At the r2SCAN+rVV10 level, β-niobium oxynitride shows a theoretical density of 6.39 g/cm^3, an energy above the convex hull of competing phases of -77 meV per atom and an energy of cohesion of 6.86 eV atom⁻¹.
At the r2SCAN meta-GGA level, Ti4RuB2 in Cmmm, orthorhombic shows a theoretical density of 5.91 g/cm^3, an energy above the convex hull of competing phases of 22 meV per atom, an energy of cohesion of 6.07 eV atom⁻¹ and a density of states at the Fermi energy of 0.68 per eV per atom.
According to HSE06 hybrid DFT, LiLaGe in Pnma has a theoretical density of 5.22 g/cm^3 and an energy above the convex hull of competing phases of 7 meV per atom.
At the GGA-PBE level, UW4C4 in I4/m shows a theoretical density of 15.37 g/cm^3, an energy above the convex hull of competing phases of 74 meV per atom, an energy of cohesion of 8.06 eV atom⁻¹ and a density of states at the Fermi energy of 0.84 per eV per atom.
According to r2SCAN+U, CdNiTcO4 in Imma, orthorhombic has a theoretical density of 6.50 g/cm^3 and an energy above the convex hull of competing phases of 12 meV per atom.
At the r2SCAN meta-GGA level, YbYH3 in Fd-3m, cubic shows a theoretical density of 6.24 g/cm^3, an energy of cohesion of 3.25 eV atom⁻¹ and a density of states at the Fermi energy of 0.679 per eV per atom.
At the GGA-PBE level, Sr5Gd2Se4S4 in Cmmm, orthorhombic shows a theoretical density of 4.50 g/cm^3, an energy above the convex hull of competing phases of 55 meV per atom and an energy of cohesion of 4.59 eV atom⁻¹.
At the GGA-PBE level, Cu3NbMoO7 in R3m, rhombohedral (spin-restricted) shows a theoretical density of 1.11 g/cm^3 and an energy of cohesion of 5.31 eV atom⁻¹.
According to r2SCAN meta-GGA, KMnTe2 in I-4m2, tetragonal has a theoretical density of 4.31 g/cm^3, an energy of cohesion of 2.89 eV atom⁻¹ and a density of states at the Fermi energy of 0.384 per eV per atom.
At the r2SCAN meta-GGA level, NaPtGe in I-42m, tetragonal shows a theoretical density of 8.18 g/cm^3, an energy of cohesion of 4.04 eV atom⁻¹ and a density of states at the Fermi energy of 0.29 per eV per atom.
According to r2SCAN+U, MnTaBr6 in P-31m, trigonal has a theoretical density of 4.63 g/cm^3.
According to r2SCAN+U, CoMn2O6 in C2/m, monoclinic has a theoretical density of 5.19 g/cm^3 and an energy above the convex hull of competing phases of 68 meV per atom.
At the r2SCAN meta-GGA level, NbRhGe in F-43m, cubic shows a theoretical density of 8.51 g/cm^3 and an energy of cohesion of 5.91 eV atom⁻¹.
According to r2SCAN+rVV10, RbInSn2Se6 in Cmcm, orthorhombic has a theoretical density of 4.61 g/cm^3, an energy above the convex hull of competing phases of 11 meV per atom and an energy of cohesion of 3.36 eV atom⁻¹. In experiments on RbInSn2Se6 (trigonal), the density is 4.832 g/cm³ (single crystal, calculated from X-ray cell).
According to r2SCAN+rVV10, Na3As-type rubidium antimonide has a theoretical density of 3.28 g/cm^3, an energy above the convex hull of competing phases of -52 meV per atom and an energy of cohesion of 1.84 eV atom⁻¹. As measured, Rb3Sb (cubic) has a density of 3.64 g/cm³ (X-ray density).
According to r2SCAN+rVV10, chromium(III) arsenite in P-31c, trigonal has a theoretical density of 4.52 g/cm^3, an energy above the convex hull of competing phases of -4 meV per atom and an energy of cohesion of 4.97 eV atom⁻¹.